DFT results

We ran PBE+D3(BJ) on As1 B3 In1 N3 (space group P3m1) and found that its calculated band gap is 0.0 eV.
We ran DFT (LDA) on C1 Hf1 N1 Zr1 (space group R3m) and found that its density of states within about 0.2 eV of the Fermi level is 0.248 states/eV per atom and its mean Fermi velocity is 8.362 10⁵ m/s.
When sapphire (aluminum oxide) is calculated with DFT-PBE (remark: doubtful), the hole mass (harmonic mean over directions) is 1.236 m_e.
We ran DFT-PBEsol on Ga1 In2 N4 Y1 (space group Pm) (-1% uniaxial strain along [001]) and found that its volume is 15 Å³ per atom.
We ran MACE-MPA-0 (machine-learned potential) on ordered W0.8Mo0.2C (space group Cm) (-1% uniaxial strain along [010]) and found that its volume is 10 Å³ per atom.
We ran MACE-MPA-0 (machine-learned potential) on Ba2 C6 Cd1 Os1 (space group Fm-3m) and found that its volume is 17 Å³ per atom.
When MnCoP (space group Pnma) is calculated with DFT (LDA), the density of states within about 0.4 eV of the Fermi level is 0.652 states/eV per atom, the spin polarisation near the Fermi level is -12.95 % and the largest spin moment on one atom is 2.343 μB.
When Pt1 Te4 V1 (space group P2/m) (+1.2% biaxial strain in the (001) plane) is calculated with DFT-PBEsol, the lattice constant a is 5.769 Å, the lattice constant b is 3.874 Å, the lattice constant c is 6.759 Å, the density is 8.316 g/cm³, the mean distance to the nearest neighbour is 2.688 Å and the shortest distance from V to its first shell of neighbours is 2.679 Å.
We ran HSE06@PBE on SnSi3O8 (space group C2/m) and found that its calculated smallest direct gap is 5.035 eV.
When WMoSTe3 (space group P3m1) is calculated with rVV10, the lowest optical phonon at the zone centre (negative if imaginary) is 22.20 cm⁻¹.
We ran DFT (LDA) on Cd1 Ga4 Mg1 O8 (space group F-43m) and found that its calculated band gap is 2.2 eV.
When Mo1 Te4 Ti1 (space group P-6m2) (+0.75% shear strain between [1-100] and [11-20]) is calculated with rev-vdW-DF2, the density of states within about 0.2 eV of the Fermi level is 0.339 states/eV per atom, the energy relative to the unstrained cell is 0.137 meV/atom and the shear stress is 0.220 GPa.
When Ca1 O6 Sr1 Ti2 (space group P4/mmm) is calculated with DFT (LDA), the volume is 11 Å³ per atom.
When spinel zinc indate (-0.5% biaxial strain in the (001) plane) is calculated with HSE06@PBE, the calculated band gap is 2.7 eV.
When Cd4SSeTe2 (space group P3m1) (-1.5% biaxial strain in the (0001) plane) is calculated with MACE-MPA-0 (machine-learned potential), the energy relative to the unstrained cell is 3.238 meV/atom and the mean in-plane stress, positive in tension is -1.079 GPa.
We ran PET-OMAD-S (machine-learned potential) on Pb5Zr3Ti2O15 (PZT 60/40) (space group Cm) (+2% uniaxial strain along [100]) and found that its volume is 14 Å³ per atom.